Q: What does r²SCAN give for LiCaIrH6 in R3m?
A: The ΔH_f is -0.51 eV per atom.

Task: estimate the r²SCAN result for ZrTiO4 in P2/c.
Answer: ΔH_f -3.53 eV per atom
Experimentally, ZrTiO4 (Pbcn) has a formation enthalpy of -3.4964 eV/atom (298 K).

Task: estimate the r²SCAN+rVV10 result for Tl2PdSe2 in Immm.
Answer: ΔH_f -0.42 eV per atom

Q: What does r²SCAN give for CeIrSb in P6_3mc?
A: The ΔH_f is -0.92 eV per atom.

Task: estimate the r²SCAN+rVV10 result for chalcopyrite CaGeN2.
Answer: ΔH_f -0.87 eV per atom

Q: What does r²SCAN give for LiMn2CuAs2 in P4_2/nmc?
A: The ΔH_f is -0.46 eV per atom.

Q: What does HSE06 give for β-VO(PO4) in Pnma?
A: The ΔH_f is -2.33 eV per atom.
As measured, VO(PO4) (phase not stated) has a formation enthalpy of -1658.5 kJ/mol (298 K).

Task: estimate the r²SCAN result for LuPaO4 in I4_1/amd (no spin).
Answer: ΔH_f -3.98 eV per atom

Task: estimate the r²SCAN result for Yb4Pd7Ge6 in Im-3m.
Answer: ΔH_f -0.81 eV per atom

Task: estimate the r²SCAN+D4 result for antimony sulfide bromide in Pmmn.
Answer: ΔH_f -0.41 eV per atom

Task: estimate the optB86b-vdW result for PdPtHfS6 in P3m1.
Answer: ΔH_f -0.76 eV per atom

Q: What does HSE06 give for tetragonal double perovskite strontium zinc tungstate?
A: The ΔH_f is -2.50 eV per atom.

Q: What does r²SCAN+D4 give for cadmium carbodiimide in R-3m?
A: The ΔH_f is -0.05 eV per atom.

Task: estimate the r²SCAN+rVV10 result for NaCa3Pd4N4 in P4/mmm.
Answer: ΔH_f -0.45 eV per atom

Task: estimate the r²SCAN+rVV10 result for laurionite-type barium hydroxide iodide.
Answer: ΔH_f -2.10 eV per atom

Task: estimate the r²SCAN+rVV10 result for Ba(OCN)I in Pnma.
Answer: ΔH_f -1.56 eV per atom